Computed values

With HSE12s, we obtain for a (110) slab of cubic Ca₂NH (space group Fd3̄m, #227) (8.8 Å thin film) a computed smallest direct gap of 1.471 eV.